First-principles data

orthorhombic CaAg2In3 (space group Immm) by DFT (r2SCAN) → EFG Vzz (Ca) 1.38 ×10²¹ V/m², Ca quadrupolar asymmetry parameter ηQ 0.03, magnitude of the Ca quadrupole coupling constant 1.36 MHz, highest nuclear quadrupole resonance frequency of calcium 0.292 MHz
tetragonal RhPt2Au (space group P4/mmm) by DFT (r2SCAN) → EFG Vzz (Rh) -3.24 ×10²¹ V/m², Rh quadrupolar asymmetry parameter ηQ 0.00
YVMnGe2 (space group I-4m2) by DFT (r2SCAN) → EFG Vzz (Y) -2.62 ×10²¹ V/m², Y quadrupolar asymmetry parameter ηQ 0.00, EFG Vzz (V) -0.09 ×10²¹ V/m², V quadrupolar asymmetry parameter ηQ 0.00, magnitude of the V quadrupole coupling constant 0.109 MHz, highest nuclear quadrupole resonance frequency of vanadium 0.023 MHz
orthorhombic CsRb2CaBr5 (space group Immm) by r2SCAN+rVV10 → EFG Vzz (Cs) 3.40 ×10²¹ V/m², Cs quadrupolar asymmetry parameter ηQ 0.73, magnitude of the Cs quadrupole coupling constant 0.282 MHz, highest nuclear quadrupole resonance frequency of cesium 0.057 MHz, EFG Vzz (Rb) -2.71 ×10²¹ V/m², Rb quadrupolar asymmetry parameter ηQ 0.16
orthorhombic MgFeIn4 (space group Pmma) by DFT (r2SCAN) → EFG Vzz (Mg) -1.32 ×10²¹ V/m², Mg quadrupolar asymmetry parameter ηQ 0.59, magnitude of the Mg quadrupole coupling constant 6.36 MHz, highest nuclear quadrupole resonance frequency of magnesium 1.80 MHz, EFG Vzz (Fe) -2.76 ×10²¹ V/m², Fe quadrupolar asymmetry parameter ηQ 0.73
tetragonal Hf5Ni2Ir (space group I4/mcm) by DFT (r2SCAN) → EFG Vzz (Ni) 5.58 ×10²¹ V/m², Ni quadrupolar asymmetry parameter ηQ 0.85, magnitude of the Ni quadrupole coupling constant 21.9 MHz, highest nuclear quadrupole resonance frequency of nickel 12.2 MHz
tetragonal Ba2CdGa7 (space group P-4m2) by DFT (r2SCAN) → EFG Vzz (Ba) 4.15 ×10²¹ V/m², Ba quadrupolar asymmetry parameter ηQ 0.61, magnitude of the Ba quadrupole coupling constant 23.7 MHz, highest nuclear quadrupole resonance frequency of barium 12.5 MHz, EFG Vzz (Cd) -7.79 ×10²¹ V/m², Cd quadrupolar asymmetry parameter ηQ 0.00
triclinic Tl2MgNp3O12 (space group P-1) by r2SCAN+U → EFG Vzz (Tl) -5.36 ×10²¹ V/m², Tl quadrupolar asymmetry parameter ηQ 0.88, EFG Vzz (Mg) -0.62 ×10²¹ V/m², Mg quadrupolar asymmetry parameter ηQ 0.75, magnitude of the Mg quadrupole coupling constant 2.99 MHz, highest nuclear quadrupole resonance frequency of magnesium 0.824 MHz